formula  system  theory  remark  log10 of the first-order rate coefficient at the high-pressure limit, in s⁻¹, at 200 °C  log10 of the first-order rate coefficient at the high-pressure limit, in s⁻¹, at 300 °C  log10 of the first-order rate coefficient at the high-pressure limit, in s⁻¹, at 400 °C
gas-phase reaction PH2(SH) → PH + H2S  -  transition-state theory on ωB97M(2)//PBE0-D3(BJ)  not checked against measurements; the products need a change of spin  -13.9  -9.1  -5.7
the gas-phase reaction Si(NMe2)(OMe)3 → SiH(OMe)3 + MeN=CH2  -  transition-state theory on CCSD(T)//PBE0-D3(BJ)  not checked against measurements; a structure keeps a stray imaginary mode  -24.5  -18.0  -13.4
the gas-phase reaction AlMe2(NMe2) → AlHMe2 + MeN=CH2  -  transition-state theory on r²SCAN-D4//PBE0-D3(BJ)  not checked against measurements; the saddle lies below the separated products  -3.3  -0.3  1.8
gas-phase reaction GeCl3(NiPr2) → GeCl3(NHiPr) + propene  -  transition-state theory on PBE0-D3(BJ)  not checked against measurements  -15.9  -10.7  -7.1
the gas-phase reaction AsH2(NHtBu) → AsH2(NH2) + Me2C=CH2  -  transition-state theory on r²SCAN-D4//PBE0-D3(BJ)  not checked against measurements  -14.8  -9.8  -6.3
gas-phase reaction Si(nBu)(NMe2)3 → SiH(NMe2)3 + C4H8  C4H8: 1-butene  transition-state theory on PBE0-D3(BJ)  not checked against measurements  -24.5  -18.0  -13.4
gas-phase reaction WO2HF → WO2 + HF  -  transition-state theory on ωB97M(2)//PBE0-D3(BJ)  not checked against measurements; the saddle lies below the separated products; the program warned about an electronic state  -23.9  -16.8  -11.8
gas-phase reaction HfEtCl3 → HfHCl3 + C2H4  -  transition-state theory on r²SCAN-D4//PBE0-D3(BJ)  not checked against measurements; the saddle lies below the separated products  -2.1  0.5  2.3
the gas-phase reaction Ti(nPr)(OMe)3 → TiH(OMe)3 + propene  -  transition-state theory on r²SCAN-D4//PBE0-D3(BJ)  not checked against measurements  -2.9  -0.1  1.8
gas-phase reaction SnH3(OEt) → SnH2 + EtOH  -  transition-state theory on ωB97M-V//PBE0-D3(BJ)  not checked against measurements  -8.8  -4.8  -2.1
the gas-phase reaction TaEtF4 → TaHF4 + C2H4  -  transition-state theory on r²SCAN-D4//PBE0-D3(BJ)  not checked against measurements; the saddle lies below the separated products  -3.4  -0.6  1.4
gas-phase reaction ZrCl3(OiPr) → ZrHCl3 + Me2CO  -  transition-state theory on r²SCAN-D4//PBE0-D3(BJ)  not checked against measurements; the saddle lies below the separated products; a structure keeps a stray imaginary mode  -10.4  -5.3  -1.8
gas-phase reaction GeMe3(O2CH) → GeHMe3 + CO2  -  transition-state theory on PBE0-D3(BJ)  not checked against measurements  -7.7  -4.1  -1.5
gas-phase reaction AlH2(NHMe) → AlH3 + HN=CH2  -  transition-state theory on r²SCAN-D4//PBE0-D3(BJ)  not checked against measurements; the saddle lies below the separated products  -6.3  -2.2  0.6
gas-phase reaction TeH(NiPr2) → Te + HNiPr2  -  transition-state theory on CCSD(T)//PBE0-D3(BJ)  not checked against measurements; the products need a change of spin  -1.3  1.2  3.0
the gas-phase reaction AsH2(OH) → AsH + H2O  -  transition-state theory on PBE0-D3(BJ)  not checked against measurements; the products need a change of spin  -10.1  -5.9  -3.0